DFT results

Ga4N2PAs (space group I-42m); LAK (remark: doubtful: it includes the strain energy of another functional's geometry); formation energy: -0.29 eV per atom
tetragonal Ca2BiNbO6 (space group P4/mmm); DFT (PBEsol) (remark: doubtful: it includes the strain energy of another functional's geometry); formation energy: -2.19 eV per atom
tetragonal GaAgTe2 (space group P-421m); DFT (r2SCAN); formation energy: -0.09 eV per atom [measured: GaAgTe2 (I-42d): formation enthalpy = -119.6 kJ/mol, or -0.3099 eV/atom (298 K, EMF)]
tetragonal ordered Sr0.5Ca0.5SnO3 (space group I-42m); DFT (PBEsol) (remark: doubtful: it includes the strain energy of another functional's geometry); formation energy: -2.32 eV per atom